Simulation summary

Formula, Symmetry, Case, Method, Result, expt.
triclinic CsSiS3, P-1, -, GGA-PBEsol, volume 27.4 Å^3/atom, -
orthorhombic AuSrSb, Amm2, -, r²SCAN, unit-cell parameter a 4.547 Å; b lattice parameter 4.671 Å; c lattice constant 8.100 Å; ρ_calc 7.844 g/cm3; ⟨d_NN⟩ 2.974 Å; average distance d_avg from Sr to the 12 nearest atoms 3.528 Å, -
monoclinic Rb2GeF2Cl4, C2/m, -, BEEF-vdW, volume 27.2 Å^3/atom, -
rhombohedral ZnHg2Cd2S5, R3m, +1.5% biaxial strain in the (0001) plane, HSE, unit-cell parameter a 4.164 Å; c lattice constant 49.92 Å; ρ_calc 5.659 g/cm3; ⟨d_NN⟩ 2.504 Å; smallest first-neighbour distance of sulfur 2.344 Å; distance from S to its farthest first-shell neighbor 2.560 Å, -
tetragonal Bi3Mg4Cs, P4/mmm, -, HSE03, calculated bandgap energy 1.06 eV, -
BaPtTeO6, P312, -, r²SCAN, volume 15.5 Å^3/atom, -
tetragonal Fe3WSi2, P4/mmm, +0.75% uniaxial strain along [100], HSE12, volume 10.8 Å^3/atom, -
tetragonal zinc monoxide, I4/m, -, GGA-PBEsol, E_form -1.36 eV atom⁻¹, "ZnO (hexagonal, P63mc): formation enthalpy = -350.5 kJ/mol, or -1.816 eV/atom (298 K)"
monoclinic Zn3LaGe, Cm, on the lattice of LaAu3Ge, GGA-PBEsol, density of states within about 0.2 eV of the Fermi energy 0.549 states/eV per atom; unscreened plasma energy averaged over polarisation directions 4.193 eV; ρ_0λ averaged over transport directions 15.40 10⁻¹⁶ Ω m², -
tetragonal MnSr2O2Cl2, I4/mmm, +1.6% uniaxial strain along [001], r2SCAN+rVV10, magnetic moment per atom 0.71 Bohr magnetons per atom, -
trigonal IrLiS2, P-3m1, -, r²SCAN, volume 15.9 Å^3/atom, -
hexagonal iron diboride, P6/mmm, -, OFR2, magnetic moment per atom 0.23 Bohr magnetons per atom, -